At the r²SCAN+rVV10 level, Cs2SeCl4 (I4/mmm) shows a field gradient Vzz (Cs) of -4.27 ×10²¹ V/m², a field gradient's asymmetry (Cs) of 0.00, a quadrupole coupling size (Cs) of 0.354 MHz, a highest NQR line (Cs) of 0.076 MHz, a field gradient Vzz (Se) of -108 ×10²¹ V/m² and a field gradient's asymmetry (Se) of 0.00.